DFT results

compound  symmetry  case  method  remark  result
HfO2/SiO2 on Si(001) (model 2)  -  O atom (bonded to 2 Si at 1.61 to 1.64 Å with an angle of 178°; 2.5 Å into the amorphous SiO2 from the Si/SiO2 interface at the channel's upper face) in a stack  HSE06 ΔSCF  atoms' shifts narrowly missed their lab check; one small model of the interface  core-level O 1s binding-energy shift (relative to the mean line inside the amorphous SiO2 on the channel's upper face) -0.03 eV
gaseous SnMe3(NCO)⁺  -  doublet, cation of: (isocyanato)trimethyltin  ωB97X-D3(BJ)  -  Hirshfeld charge on the Sn atom 0.76 e; least positive Hirshfeld charge on one methyl ligand 0.07 e; most positive Hirshfeld charge on one methyl ligand 0.29 e; Hirshfeld charge on the isocyanato ligand -0.17 e; Hirshfeld spin population on the Sn atom 0.14; lowest Hirshfeld spin population on one methyl ligand 0.05
beta-Si3N4  P63/m  vacancy of Si, charge -1, spin 1/2, about C1 symmetry, nucleus: Si with 4 N at 1.73 to 1.74 Å, 3.92 Å from the atom with the most spin  HSE06 hybrid DFT  the isotropic part lacks core polarization  isotropic ²⁹Si hyperfine coupling a 2.65 MHz; axial ²⁹Si hyperfine coupling b (A∥ = a + 2b) -0.50 MHz
F interstitial in amorphous In-Ga-O (In:Ga = 2:1)  -  site of a threefold-coordinated fluoride anion at charge -1, F bound to Ga at 2.11 Å and In at 2.16 and 2.22 Å, E_F at the bottom of the conduction band, with respect to ½F2  r2SCAN meta-GGA  a learned potential made the glass; not checked against measurements; one site in one model  formation energy (charge -1) -2.68 eV
amorphous mixed oxide of indium, gallium and zinc in the atomic proportions 1:4:1  -  O atom (bonded to 1 Ga and 2 Zn; 2.63 Å from the defect) at an O vacancy holding one H (charge -1; as H on metal; the missing O was bonded to 1 In and 2 Ga; nearest metals Ga at 1.5 Å, In at 1.6 Å, Ga at 2.3 Å, Ga at 3.3 Å and Zn at 3.6 Å)  HSE06 on r²SCAN geometries  such values missed their lab check; a learned potential made the glass; metals trap two of the electrons, and in HSE06 such forms are almost never as stable as charge +1  quadrupole coupling C_Q of ¹⁷O 6.01 MHz
gas-phase reaction SiCl3OCH(CH2N(CH3)2)(CH3) → SiCl3OCH(CH2NCH3)(CH3) + CH3  -  -  optB88-vdW//PBE0-D3(BJ)  not checked against measurements  reaction enthalpy at 298 K 296.8 kJ/mol
amorphous mixed oxide of indium, gallium and zinc in the atomic proportions 3:2:1  -  O vacancy (charge +1; the missing O was bonded to 2 In and 1 Ga; nearest metals In at 1.8 Å, In at 2.1 Å, Ga at 2.3 Å, In at 3.0 Å and Ga at 3.4 Å)  HSE06 on r²SCAN geometries  not checked against measurements; a learned potential made the glass; it may ionize in a larger cell; this form is never the stable one in HSE06  standard deviation of the whole ESR pattern from In, Ga and H hyperfine splittings 483.5 mT; standard deviation of the whole ESR pattern from In, Ga and H hyperfine splittings (without the nucleus that adds most) 29.1 mT; participation ratio of the spin (as a share of a cell of about 170 atoms) 0.030
As_Sc in Al3Sc(111) (Al/Sc-terminated, site depth 0.2 Å)  -  As moves off-site on relaxation  r²SCAN+rVV10 on rescaled rev-vdW-DF2 geometries  the same calculation in rev-vdW-DF2 missed its lab check on pure metals  substitution energy (As taken from gaseous AsH3 minus 3/2 H2, Sc returned to solid Sc) 1.24 eV; segregation energy (from the like site 4.9 Å deep, negative if this site is favored) -1.44 eV